First-principles data

Calculations on an Os-for-Zn substitution in wurtzite ZnO (charge +1, spin 3/2, about Cs symmetry, nucleus: Os with 5 O at 1.96 to 2.25 Å, part of the defect and with the most spin) with HSE06 hybrid DFT (remark: transition-metal guests' couplings missed their lab check; the ground state is unsure; the orbital term is left out, and may be large; the isotropic part lacks core polarization; in a test radical the isotropic part was over 25% off the all-electron value) yield a ¹⁸⁹Os anisotropic hyperfine parameter b (A∥ = a + 2b) of 32.1 MHz.